Computed values

Task: estimate the PBEsol result for GaAl4P5 (Cm, no. 8) (-1% biaxial strain in the (001) plane).
Answer: longest Al bond length in the first coordination shell 2.365 Å and strain along the (001) plane normal 0.842 %

Task: estimate the PBE result for GaAlN2 (Pmn2_1, no. 31) (-2.4% uniaxial strain along [100]).
Answer: longest Al bond length in the first coordination shell 1.917 Å and mean transverse normal strain 0.551 %

Q: What does PBEsol give for CuAl2O2S2 (Imma)?
A: The longest Al bond length in the first coordination shell is 1.952 Å.

Task: estimate the PBEsol result for Ga2Al2SbAs3 (Fmm2) (at 2 GPa).
Answer: longest Al bond length in the first coordination shell 2.604 Å and relative volume variation -2.818 %

Q: What does PBEsol give for PtNiCu2Al4 (Pmmm, no. 47) (+2% biaxial strain in the (001) plane)?
A: The longest Al bond length in the first coordination shell is 3.073 Å and the strain along the (001) plane normal is -2.694 %.

Q: What does PBE give for In2AlN3 (Cmc2_1, no. 36)?
A: The longest Al bond length in the first coordination shell is 1.971 Å.

Task: estimate the PBE result for GaAl2N3 (Cm) (-1.2% uniaxial strain along [100]).
Answer: longest Al bond length in the first coordination shell 1.913 Å and mean transverse normal strain 0.283 %

Task: estimate the PBE result for θ-aluminum oxide (-0.5% uniaxial strain along [010]).
Answer: longest Al bond length in the first coordination shell 2.016 Å and mean transverse normal strain 0.111 %